Calculated properties

Pca2_1 ZrO2 (111) slab in vacuum (5 cation layers), polar axis ∥ c, double-sided NH3 adsorption at 1 per 46 Å² per face; one-shot HSE06 on r²SCAN+rVV10 orbitals and geometries (remark: not checked against measurements; sensitive to the arrangement of H); change in ionization potential relative to the bare film (from the bulk VBM, averaged over both surfaces): -1.40 eV
elementary step NH2NH* → NHNH* + H* on β-Mo2N(001) (Mo/N termination); rev-vdW-DF2; N-H bond length in the transition state (breaking bond): 1.38 Å; ν_imag of the transition state (magnitude, slab frozen): 1229 cm-1; q_ads(TS), net Bader charge: -0.73 e; zero-point energy correction to the forward activation energy: -0.18 eV
4-layer stack of BN in Ab Bc Ab Ba stacking, stacking sequence read from the bottom up, capital letters denote anions; HSE06-D3(BJ) on r²SCAN+rVV10 geometries (remark: not checked against measurements); electrostatic potential offset between vacuum plateaus (top minus bottom): -4.3 mV; OOP 2D polarization (positive when pointing up): -0.038 pC/m
reaction H2O + SiH(OSiH3)3 → SiH3(OH) + SiH(OH)(OSiH3)2 in aqueous solution, pure water as a continuum only, non-dissociated solutes at 1 mol/L; LC-ωPBE-D3(BJ)/SMD//B3LYP-D4 (remark: checked against only a few measurements); reaction free energy at 25 °C: 9.9 kJ/mol
amorphous multicomponent oxide with In, Ga and Zn cations in a mole ratio of 1:2:1, O atom (bonded to 2 Ga and 1 Zn at 1.84 to 1.97 Å), non-defective cell, melt-quench realization 2; LAK on r²SCAN geometries (remark: such values missed their lab check; a learned potential made the glass; the sign means little, as η is near 1); ¹⁷O NMR quadrupolar coupling parameter C_Q: 5.12 MHz
the gas-phase dissociative electron attachment e⁻ + AlF3(py) → AlF3⁻ + pyridine, py: pyridine; B2GP-PLYP-D3(BJ)//ωB97X-D3(BJ) (remark: not checked against measurements); thermochemical onset at 0 K: 0.95 eV
the gas-phase dissociative electron attachment e⁻ + Ga(SMe)3 → Ga(SMe)2⁻ + SMe; ωB97M-V//ωB97X-D3(BJ) (remark: not checked against measurements); thermochemical onset at 0 K: 1.06 eV
RuAl (space group Pm-3m), O atoms randomly occupying interstitial sites, N_defects/N_sites = 11.8/100, static ions, directional average; PBEsol + Kubo-Greenwood (remark: not checked against measurements; over 15% unsure, as the sampled cells differ); ρ_0: 157 uOhm cm; residual electrical resistivity normalized by defect concentration: 13 μΩ cm per % of sites
gas-phase ion-pair formation e⁻ + SnMe2(NMe2) → SnMe2⁺ + NMe2⁻ + e⁻; B2GP-PLYP-D3(BJ)//ωB97X-D3(BJ) (remark: not checked against measurements); thermochemical onset at 0 K: 8.78 eV
Ta2N (space group P-3m1); r²SCAN + Boltzmann transport (remark: this method missed its lab check); electron-phonon resistivity at 673 K along [100]: 56.1 uOhm cm; ρ_ph along the c axis at 673 K: 31.7 uOhm cm; ρ_ph,avg at 673 K (average over directions): 44.7 uOhm cm
gas-phase reaction Pb(OEt)2 → Pb(OEt) + OEt; PBE0-D3(BJ) (remark: not checked against measurements); DH_298 (bond dissociation enthalpy): 255.9 kJ/mol; entropy of reaction at 298 K and 1 bar: 186 J/(mol K)
an adlayer of atomic F on Cu(111), 0.9 nm² cell; harmonic free energies on rev-vdW-DF2 (remark: rough, and ignores reactions); equilibrium coverage at 200 °C and 10 Pa F2: 15.5 per nm²; equilibrium coverage at 300 °C and 10 Pa F2: 15.5 per nm²; equilibrium coverage at 400 °C and 10 Pa F2: 15.5 per nm²